AlInSb2 (P3m1) | SCAN | theoretical minimum direct energy gap 0.550 eV